compound	system	functional	remark	result
the aqueous cleavage of the Si-N bond of Si(OSiH3)2(NH2)-NHSiH3 (a cluster model of silicon oxynitride) by HF	3 further explicit waters, etchant at 1 mol/L, associative path	LC-ωPBE-D3(BJ)/SMD//B3LYP-D4	this method missed its lab check	Gibbs energy of the reactant complex relative to the separated reactants (25 °C) 12.8 kJ/mol; Gibbs energy of the first transition state relative to the separated reactants (Si-F forms, 25 °C) 24.7 kJ/mol; Gibbs energy of the first intermediate relative to the separated reactants (adduct, 25 °C) -26.8 kJ/mol; Gibbs energy of the second transition state relative to the separated reactants (Si-O forms, 25 °C) 18.2 kJ/mol; Gibbs energy of the second intermediate relative to the separated reactants (adduct, 25 °C) 8.2 kJ/mol; Gibbs energy of the third transition state relative to the separated reactants (2 H transfers, 25 °C) 19.6 kJ/mol
the aqueous cleavage of the Ge-O bond of Ge(OH)3-OSi(OH)3 (a cluster model of SiGe's oxide) by HF	3 further explicit waters, etchant at 1 mol/L, associative path	LC-ωPBE-D3(BJ)/SMD//B3LYP-D4	this method missed its lab check	Gibbs energy of the reactant complex relative to the separated reactants (25 °C) 13.0 kJ/mol; Gibbs energy of the first transition state relative to the separated reactants (Ge-F forms, 25 °C) 33.2 kJ/mol; Gibbs energy of the first intermediate relative to the separated reactants (adduct, 25 °C) 16.3 kJ/mol; Gibbs energy of the second transition state relative to the separated reactants (H transfer, 25 °C) 19.5 kJ/mol; Gibbs energy of the second intermediate relative to the separated reactants (adduct, 25 °C) 19.0 kJ/mol; Gibbs energy of the third transition state relative to the separated reactants (Ge-O breaks, 25 °C) 28.3 kJ/mol
oxidation of the Ge–Si bond in the SiGe cluster model Ge(SiH3)(OH)2-SiH3 by Cl2 in aqueous solution	concerted oxidation with 3 additional explicit waters, etchant concentration 1 mol L⁻¹	ωB97M-V/C-PCM//B3LYP-D4	this method missed its lab check	Gibbs energy of the reactant complex relative to the separated reactants (25 °C) 16.5 kJ/mol; Gibbs energy of the transition state relative to the separated reactants (Ge-Cl forms, Si-Cl forms, Ge-Si breaks and Cl-Cl breaks, 25 °C) 81.5 kJ/mol; Gibbs energy of the product complex relative to the separated reactants (25 °C) -353.3 kJ/mol
Si nitride Si-N bond cleavage by OH⁻ (Si(NH2)2(OH)-NHSiH3 cluster, aqueous phase)	no further explicit waters, etchant at 1 mol/L, associative path	r2SCAN-D4/SMD//B3LYP-D4	this method missed its lab check; with so few waters the separated reactants lie too high, so the etchant seems too reactive	Gibbs energy of the reactant complex relative to the separated reactants (25 °C) -38.6 kJ/mol; Gibbs energy of the first transition state relative to the separated reactants (Si-O forms and H transfer, 25 °C) 27.3 kJ/mol; Gibbs energy of the intermediate relative to the separated reactants (adduct, 25 °C) -14.6 kJ/mol; Gibbs energy of the second transition state relative to the separated reactants (Si-N breaks and H transfer, 25 °C) 31.7 kJ/mol; Gibbs energy of the product complex relative to the separated reactants (25 °C) -53.5 kJ/mol
HCl-induced B–O bond rupture in aqueous solution for the borosilicate glass model B(OH)2-OSi(OH)3	associative route in 1 M pre-associated etchant with 3 extra explicit solvent waters	PBE0-D3(BJ)/SMD//B3LYP-D4	this method missed its lab check	Gibbs energy of the reactant complex relative to the separated reactants (25 °C) 2.6 kJ/mol; Gibbs energy of the first transition state relative to the separated reactants (B-Cl forms, 25 °C) 75.9 kJ/mol; Gibbs energy of the first intermediate relative to the separated reactants (adduct, 25 °C) 60.3 kJ/mol; Gibbs energy of the second intermediate relative to the separated reactants (adduct, 25 °C) 82.3 kJ/mol; Gibbs energy of the third transition state relative to the separated reactants (B-O breaks, 25 °C) 95.5 kJ/mol; Gibbs energy of the product complex relative to the separated reactants (25 °C) 66.3 kJ/mol
Si-O bond cleavage in SiF3-OB(OH)2 (a borosilicate glass cluster model) by F⁻ in aqueous solution	3 extra explicit H2O, [etchant] = 1 M, associative pathway	PBE0-D3(BJ)/SMD//B3LYP-D4	this method missed its lab check	Gibbs energy of the reactant complex relative to the separated reactants (25 °C) 9.7 kJ/mol; Gibbs energy of the first intermediate relative to the separated reactants (adduct, 25 °C) -33.7 kJ/mol; Gibbs energy of the second transition state relative to the separated reactants (Si-O forms, 25 °C) -10.4 kJ/mol; Gibbs energy of the second intermediate relative to the separated reactants (adduct, 25 °C) -25.6 kJ/mol; Gibbs energy of the third transition state relative to the separated reactants (3 H transfers, 25 °C) 1.6 kJ/mol; Gibbs energy of the third intermediate relative to the separated reactants (adduct, 25 °C) -14.7 kJ/mol
reaction of the F⁻ anion with GeCl3–OGeH3 (model compound for GeO2) that cleaves the Ge–O linkage in water	3 extra explicit H2O, [etchant] = 1 M, associative pathway	PBE0-D3(BJ)/SMD//B3LYP-D4	this method missed its lab check	Gibbs energy of the reactant complex relative to the separated reactants (25 °C) 41.9 kJ/mol; Gibbs energy of the first intermediate relative to the separated reactants (adduct, 25 °C) 0.7 kJ/mol; Gibbs energy of the second transition state relative to the separated reactants (Ge-O forms, 25 °C) 18.8 kJ/mol; Gibbs energy of the second intermediate relative to the separated reactants (adduct, 25 °C) 6.4 kJ/mol; Gibbs energy of the third transition state relative to the separated reactants (3 H transfers, 25 °C) 21.0 kJ/mol; Gibbs energy of the third intermediate relative to the separated reactants (adduct, 25 °C) 3.4 kJ/mol
aqueous cleavage of the Si-C bond of Si(OH)3-CH2NH2 (a cluster model of a low-k film, as made or after a plasma) by acid hydrolysis with H3O⁺	3 extra explicit H2O, [etchant] = 1 M, associative pathway	LC-ωPBE-D3(BJ)/SMD//B3LYP-D4	this method missed its lab check	Gibbs energy of the reactant complex relative to the separated reactants (25 °C) -39.8 kJ/mol; Gibbs energy of the first transition state relative to the separated reactants (Si-O forms, 25 °C) 0.4 kJ/mol; Gibbs energy of the intermediate relative to the separated reactants (adduct, 25 °C) -1.4 kJ/mol; Gibbs energy of the second transition state relative to the separated reactants (Si-C breaks and 2 H transfers, 25 °C) 127.2 kJ/mol; Gibbs energy of the product complex relative to the separated reactants (25 °C) -146.1 kJ/mol